1. Sn₃MgO₄ in No. 38, +4.5% shear strain between [010] and [100]: r2SCAN+rVV10 lowest Γ-point phonon frequency excluding acoustic modes (imaginary reported as negative) 84.04 cm^-1
2. Mo₃Ir in No. 223: PET-OMat-S (machine-learned potential) lowest Γ-point phonon frequency excluding acoustic modes (imaginary reported as negative) 93.19 cm^-1
3. Au₂SbAsS₄ in No. 1, -3% biaxial strain in the (010) plane, other dimensions held: r²SCAN lowest Γ-point phonon frequency excluding acoustic modes (imaginary reported as negative) 36.83 cm^-1, average high-frequency dielectric constant 8.665, zero-frequency electronic refractive index (directional average) 2.944
4. SiGe in No. 69: PET-OMAD-S (machine-learned potential) lowest Γ-point phonon frequency excluding acoustic modes (imaginary reported as negative) 108.3 cm^-1
5. NbP₂ in No. 12, -0.5% biaxial strain in the (001) plane: PBEsol lowest Γ-point phonon frequency excluding acoustic modes (imaginary reported as negative) 166.4 cm^-1
6. Ti₂Zn in No. 194: HSE06 (remark: doubtful: a missing or small moment may come from starting with too little spin, or none) lowest Γ-point phonon frequency excluding acoustic modes (imaginary reported as negative) -359.1 cm^-1
7. Ge₅S₂Se₃ in No. 166: SevenNet-0 (machine-learned potential) lowest Γ-point phonon frequency excluding acoustic modes (imaginary reported as negative) -150.4 cm^-1
8. GeSi₂ in No. 164: r²SCAN lowest Γ-point phonon frequency excluding acoustic modes (imaginary reported as negative) 79.81 cm^-1, isotropic average of the lattice thermal conductivity tensor at 300 K 78.67 W/(m K), basal-plane (⊥ c) lattice thermal conductivity at T = 300 K 86.56 W/(m K), c-axis κ_lat at 300 K 62.88 W/(m K), mean κ_lat of the monoisotopic crystal at T = 300 K 91.35 W/(m K)
9. KMg₂Cd₂As₃ in No. 166: PET-OMat-S (machine-learned potential) lowest Γ-point phonon frequency excluding acoustic modes (imaginary reported as negative) 41.18 cm^-1
10. Zr₂N₂Se in No. 194, +0.5% biaxial strain in the (0001) plane: PBEsol lowest Γ-point phonon frequency excluding acoustic modes (imaginary reported as negative) 73.96 cm^-1
11. ZrTi₂GeO₈ in No. 82, on the lattice of Hf2ZrGeO8: r²SCAN lowest Γ-point phonon frequency excluding acoustic modes (imaginary reported as negative) 82.24 cm^-1
12. Cs₂HfF₆ in No. 164, on the lattice of Fr2HfF6: r²SCAN lowest Γ-point phonon frequency excluding acoustic modes (imaginary reported as negative) 46.10 cm^-1, average high-frequency dielectric constant 2.162, zero-frequency electronic refractive index (directional average) 1.470, optical birefringence (extraordinary minus ordinary) -0.023
13. NiPtAg₂O₄ in No. 10, -1.5% uniaxial strain along [010]: BEEF-vdW lowest Γ-point phonon frequency excluding acoustic modes (imaginary reported as negative) 19.88 cm^-1
14. YCu₃Al₂ in No. 65: PET-MAD-S 1.6 (machine-learned potential) lowest Γ-point phonon frequency excluding acoustic modes (imaginary reported as negative) 87.74 cm^-1
15. KNa₂Au₃SbAs in No. 160: SOGGA lowest Γ-point phonon frequency excluding acoustic modes (imaginary reported as negative) 44.43 cm^-1
16. CaCu₂Se₂ in No. 164: HSE06 lowest Γ-point phonon frequency excluding acoustic modes (imaginary reported as negative) 58.28 cm^-1